Li in an interstitial position in rhombohedral Bi2MgO6Ti (No. 146) was studied in the study of a defect (r2SCAN, against HSE06's band edges), where its ΔE_f of the defect at midgap under optimal growth conditions for its formation equals 1.47 eV and its lithium interstitial defect formation energy relative to the pure element, with the Fermi level at midgap equals -0.94 eV.
Interstitial H in In2Ga4Al2SbAs7 (Pm) was studied in the study of a defect (r2SCAN+rVV10, against HSE06's band edges), where its ΔE_f of the defect at midgap under optimal growth conditions for its formation equals 1.92 eV.
Within the study of a defect (r2SCAN, against HSE06's band edges), N on O's site in SrO (P63/mmc) is found to have a ΔE_f of the defect at midgap under optimal growth conditions for its formation of 1.25 eV.
Ge on the As site in monoclinic AsB5BeLi (No. 12) was studied in the study of a defect (r2SCAN+rVV10, against HSE06's band edges), where its ΔE_f of the defect at midgap under optimal growth conditions for its formation equals 0.15 eV.
Within the study of a defect (r2SCAN, against HSE06's band edges), H in an interstitial position in cubic Be31C16Zn (No. 217) is found to have a ΔE_f of the defect at midgap under optimal growth conditions for its formation of 2.92 eV.
Within the study of a defect (r2SCAN, against HSE06's band edges), As on the Se site in monoclinic Al2Se5Zn2 (No. 9) is found to have a ΔE_f of the defect at midgap under optimal growth conditions for its formation of 0.94 eV.
A vacant O site in double perovskite La2LiO6Sb was studied in the study of a defect (r2SCAN, against HSE06's band edges), where its ΔE_f of the defect at midgap under optimal growth conditions for its formation equals 1.43 eV.
Within the study of a defect (r2SCAN, against HSE06's band edges, with one trapped carrier's self-interaction removed), Na on the Ca site in monoclinic AgCaHgO4Sc (No. 10) is found to have a ΔE_f of the defect at midgap under optimal growth conditions for its formation of -0.12 eV.
Interstitial Cu in LuTaO4 (P2/c) was studied in the study of a defect (r2SCAN, against HSE06's band edges), where its ΔE_f of the defect at midgap under optimal growth conditions for its formation equals 2.53 eV and its copper interstitial defect formation energy relative to the pure element, with the Fermi level at midgap equals 2.53 eV.
Within the study of a defect (r2SCAN, against HSE06's band edges), Ni on the Cu site in monoclinic CuKS4 (No. 15) is found to have a ΔE_f of the defect at midgap under optimal growth conditions for its formation of 0.91 eV.
H in an interstitial position in orthorhombic Ag2S (No. 19) was studied in the study of a defect (r2SCAN, against HSE06's band edges), where its ΔE_f of the defect at midgap under optimal growth conditions for its formation equals 0.75 eV.
Within the study of a defect (r2SCAN+rVV10, against HSE06's band edges), F on the O site in orthorhombic N2O3 (No. 19) is found to have a ΔE_f of the defect at midgap under optimal growth conditions for its formation of 0.70 eV.
Within the study of a defect (r2SCAN+rVV10, against HSE06's band edges), H in an interstitial position in trigonal Cu3I6Tm (No. 162) is found to have a ΔE_f of the defect at midgap under optimal growth conditions for its formation of 1.46 eV.
Within the study of a defect (r2SCAN, against HSE06's band edges), interstitial Ru in Sr2CaWO6 (P21/c) is found to have a ΔE_f of the defect at midgap under optimal growth conditions for its formation of 3.97 eV and a ruthenium interstitial defect formation energy relative to the pure element, with the Fermi level at midgap of 3.97 eV.
Cu in an interstitial position in hexagonal Be3N2 (No. 194) was studied in the study of a defect (r2SCAN, against HSE06's band edges, with one trapped carrier's self-interaction removed), where its ΔE_f of the defect at midgap under optimal growth conditions for its formation equals 5.94 eV and its copper interstitial defect formation energy relative to the pure element, with the Fermi level at midgap equals 5.94 eV.
Within the study of a defect (r2SCAN, against HSE06's band edges, with one trapped carrier's self-interaction removed), Zn on the Ga site in orthorhombic GaLaO3 is found to have a ΔE_f of the defect at midgap under optimal growth conditions for its formation of -0.14 eV.